First-principles data

compound & symmetry & case & theory & remark & result & lab value \\
\hline
InSe & - & atomically thin sheet, +2.4% in-plane uniaxial strain perpendicular to the shortest lattice vector, other dimensions fixed & PBE & doubtful & harmonic average of the effective mass of holes over crystal directions 3.303 m₀ & - \\
CuGaS2 & P3m1 & - & PET-OMAD-S (machine-learned potential) & - & elastic tensor component C$_{44}$ 22.75 GPa & - \\
Pb$_{2}$ZrTiO$_{6}$ & P4mm, no. 99 & - & r²SCAN & - & polycrystalline shear modulus in the Voigt-Reuss-Hill approximation 46.47 GPa; Young's modulus E in the Hill approximation 121.9 GPa; relative energy vs. the Cm polymorph -7.57 meV atom⁻¹; polycrystalline Poisson's ratio ν (Hill average) 0.311; isotropic aggregate V$_{P}$ 4.657 km s⁻¹ & PbZr0.5Ti0.5O3 (alloy): shear modulus = 30 GPa (ceramic, sample possibly porous) \\
Zn$_{4}$SeTe$_{3}$ & Pm, no. 6 & - & MACE-MPA-0+D3(BJ) (machine-learned potential) & - & bulk modulus 53 GPa & - \\
Nb2ReMoS8 & - & sheet & PBE & - & work function Φ 5.81 eV & - \\
AlPN$_{2}$ & - & atomically thin sheet, +0.8% in-plane biaxial strain & PBE & doubtful & harmonic average of the effective mass of holes over crystal directions 1.580 m₀ & - \\
luzonite-type In3GaAs4 & P-43m & - & r²SCAN & - & V/N 27.0 Å³/atom & - \\
fcc In & - & - & LDA & doubtful & avg. Fermi velocity v$_{F}$ 14.60 10⁵ m/s & - \\
CdHgZnTe3 & P3m1 & - & PBE & - & a-axis lattice constant 4.587 Å; cell parameter along the c axis 11.26 Å; ρ$_{calc}$ 6.163 g/cm³; mean nearest-neighbour distance 2.774 Å & - \\
MnGeO$_{3}$ ilmenite & - & under uniaxial strain of -1.2% in the [0001] direction & PBEsol & - & computed energy band gap 1.02 eV & - \\
CdMnSeTe & Cm, no. 8 & ε = +1.5% along [100], all other strain components zero & HSE06 & - & largest single-site spin moment (m$_{max}$) 4.304 μB & - \\
AuInSe$_{2}$ & P3m1, no. 156 & - & SevenNet-0 (machine-learned potential) & without LO-TO splitting & highest optical phonon frequency at Γ 173 cm^-1 & - \\
Ag3SbO3 & I-43m & - & SevenNet-l3i5 (machine-learned potential) & - & lowest zone-center optical phonon frequency (negative if imaginary) -151.5 cm^-1 & - \\
GeSSe & P3m1, no. 156 & under uniaxial strain of +1% in the [1$\bar{1}$00] direction & PBE+D3(BJ) & - & lowest zone-center optical phonon frequency (negative if imaginary) 146.0 cm^-1 & - \\
RbScV$_{2}$O$_{7}$ & P2/c, no. 13 & - & PBE+U & - & largest single-site spin moment (m$_{max}$) 0.000 μB & - \\
ZrSiO4 & P4/nbm & +1.5% shear strain between [100] and [001] & r²SCAN & doubtful & electron effective mass m* 2.06 m₀ & - \\